DFT results

- amorphous In-Ga-Zn-O (In:Ga:Zn = 2:1:2), Ga atom (with a share of the trapped electrons; neighbours O at 1.86, 1.91 and 1.91 Å; nearest metal Ga at 2.57 Å; 1.65 Å from the defect) at an O vacancy (charge 0; the missing O was bonded to 2 Ga and 1 Zn; nearest metals Ga at 1.4 Å, Ga at 1.7 Å, Zn at 2.0 Å, Zn at 3.0 Å and In at 3.2 Å): r²SCAN ΔSCF (remark: not checked against measurements; a learned potential made the glass) ΔEB(Ga 2p) with respect to the pristine-film Ga average -0.35 eV
- Os (P63/mmc, #194), unsupported 0.22-nm-thick nanosheet with (0001) faces, made, thickness of 1 atomic plane: RPBE on rescaled r²SCAN geometries (remark: the relaxation wasn't fully converged; functionals differ widely on its moments) density of states at the Fermi level 2.20 states/(eV atom)
- wurtzite Al0.75Sc0.25N with Zn on 2.08% of the cation sites and Si on 2.08% of the cation sites, stress-free, one quasi-random Al34Sc12SiZnN48 cell: r²SCAN+rVV10 average Born dynamical charge of Al transverse to the c axis 2.61 e, mean Born dynamical charge of Al along [0001] or [001] (c axis) 2.74 e, average Born dynamical charge of Sc transverse to the c axis 2.99 e, mean Born dynamical charge of Sc along [0001] or [001] (c axis) 3.24 e, average Born dynamical charge of Zn transverse to the c axis 1.80 e, mean Born dynamical charge of Zn along [0001] or [001] (c axis) 1.90 e
- the gas-phase ion-pair formation e⁻ + Si(SiMe3)Cl2 → Si(SiMe3)Cl⁺ + Cl⁻ + e⁻: PBE0-D3(BJ)//ωB97X-D3(BJ) (remark: not checked against measurements) reaction threshold energy from thermochemistry at 0 K 7.60 eV